Task: estimate the DFT (r2SCAN) result for Ga2SbB2As5 (Imm2).
Answer: density of states within about 0.2 eV of the Fermi level 0.053 states/eV per atom

Task: estimate the DFT (PBEsol) result for InGaAl4Sb2As4 (C2/m).
Answer: density of states within about 0.4 eV of the Fermi level 0.426 states/eV per atom